compound & symmetry & method & remark & r²SCAN barrier height E_b for dissociative chemisorption of gaseous CO2 [eV] & ΔE‡_diss(CO2*, r²SCAN) [eV] & r2SCAN TS energy for CO2 dissociation relative to the gas-phase molecule and clean surface [eV] & final-state energy for CO2 dissociation onto adjacent sites (r2SCAN) [eV] \\
\hline
Nb4FeS8 (0001) surface & P6_3/mmc & r2SCAN & on (0001), next to Fe & 1.089 & 1.62 & 1.09 & 0.80 \\